DFT results

compound, space group, functional, result, lab value
Cs4Cu4Se5, C2/m, DFT (r2SCAN), volume per atom 30.3 Å³ per atom, -
Cr1 La2 Ni1 O6, P21/c, hybrid DFT (HSE06), bandgap calculated with the HSE06 hybrid functional 1.93 eV, -
K2Ba(OH)2S·6H2O, P4mm, r²SCAN+rVV10, formation energy from the elements -1.31 eV per atom, -
Cd1 In1 Na1, P-6m2, the RPA on formation and cohesion (on PBEsol's orbitals), atomisation energy per atom within the random phase approximation (RPA) 1.57 eV per atom, -
Ba4 Mn1 O5, P-1, r²SCAN+U, theoretical density 5.88 g/cc; ΔE vs. competing phases 37 meV atom⁻¹, -
Co1 Hg1 Se1 Zr6, P-6, DFT (r2SCAN), rigidity modulus 48 GPa; E 127 GPa, -
Cl2 Fe2 O5 Sr3, I4/mmm, DFT (PBE), net magnetic moment μ 0.83 μ_B/atom, -
Ir2 La5, C2/c, DFT (PBE), theoretical density 8.34 g/cc; ΔE vs. competing phases -1 meV atom⁻¹; E_coh 5.66 eV per atom; DOS at E_F 1.16 per eV per atom, -
Tl2Cd3Se4, C2/c, hybrid DFT (HSE06), calculated electronic band gap 2.15 eV, -
Ca1 F5 Tl1, P4/mmm, optB86b-vdW, formation energy from the elements -2.74 eV per atom, -
barium sulphide, P63/mmc, r²SCAN+rVV10, net magnetic moment μ 0.00 μ_B/atom, -
klebelsbergite (Sb4O4(SO4)(OH)2), -, r²SCAN+rVV10, net magnetic moment μ 0.00 μ_B/atom, -
Au2 Hg1 S2, C2/m, hybrid DFT (HSE06), calculated smallest valence-to-conduction band separation at the same k-point 2.42 eV, -
B2 Nb6 Si1, P-62m, DFT (PBE), formation energy from the elements -0.28 eV per atom, -
Au1 Bi1 Br6, C2/c, hybrid DFT (HSE06), calculated electronic band gap 2.22 eV, -
As2 Ca1 Zn1, Imm2, r²SCAN+rVV10, theoretical density 5.11 g/cc; ΔE vs. competing phases 34 meV atom⁻¹; E_coh 3.31 eV per atom, -
F4 In1 Ni1, Amm2, hybrid DFT (HSE06), bandgap calculated with the HSE06 hybrid functional 3.08 eV, -
As4 Mg7 Se6 Zr3, R3m, r²SCAN+rVV10, calculated electronic band gap 0.00 eV, -
scheelite-type sodium pertechnetate, -, DFT (r2SCAN), bulk modulus B_0 32 GPa, -
Cu2 O2 Sr1, I41/amd, DFT (r2SCAN), theoretical density 5.62 g/cc; ΔE vs. competing phases 22 meV atom⁻¹; E_coh 4.58 eV per atom, "density = 5.54 g/cm³ (single crystal, X-ray density, X-ray diffraction)"
Cl1 Mo1 N1, Pmmn, r²SCAN+D4, formation energy from the elements -0.76 eV per atom, -
K3Sr2Bi3Se8, R-3m, r²SCAN+rVV10, theoretical density 5.37 g/cc; ΔE vs. competing phases 6 meV atom⁻¹; E_coh 3.53 eV per atom, -
Fe3(PO4)2F2, C2, r²SCAN+U, formation energy from the elements -2.21 eV per atom, -
Br6 Na1 Sc1 Tl2, Fm-3m, r²SCAN+rVV10, theoretical density 5.09 g/cc; ΔE vs. competing phases 43 meV atom⁻¹; E_coh 3.39 eV per atom, -
pyrite-type iron diselenide, -, DFT (r2SCAN), theoretical density 7.39 g/cc; E_coh 3.51 eV per atom, "density = 7.34 g/cm³ (dzharkenite, pyrite type, from X-ray cell)"
B2 Nb1 O6 Tl1, Pmn21, r²SCAN+rVV10, net magnetic moment μ 0.00 μ_B/atom, -
F8 Nb1 Ti1, Cmmm, hybrid DFT (HSE06), net magnetic moment μ 0.00 μ_B/atom, -
Au2 Cs1 Te1, R-3m, r²SCAN+rVV10, formation energy from the elements -0.31 eV per atom, -
Ca1 La2 O6 Zr1, P21/c, r²SCANh, formation energy from the elements -3.68 eV per atom, -
Cu2 Mn1 O3, Cm, r²SCAN+U, max. atomic moment 3.34 Bohr magnetons; J_s 0.51 T; energetic preference for ferromagnetism over the lowest-lying alternative ordering -29 meV per magnetic atom, -
rubidium strontium fluoride, Pnma, hybrid DFT (HSE06), calculated smallest valence-to-conduction band separation at the same k-point 8.37 eV, -
La3Mg, P4/mmm, DFT (PBE), formation energy from the elements -0.05 eV per atom, -